HSE06 hybrid DFT predicts that P incorporated on the Si sublattice adjacent to H at an interstitial site in 4H-SiC (4H polytype, charge +1, spin 1/2, on the hexagonal site of Si, about C3v symmetry) (remark: this charge is never the stable one) has a net unpaired spin on all carbon atoms combined of 0.34 electrons, a net unpaired spin on all hydrogen atoms combined of 0.04 electrons, a net unpaired spin on all phosphorus atoms combined of 0.41 electrons and a net unpaired spin on all silicon atoms combined of 0.21 electrons.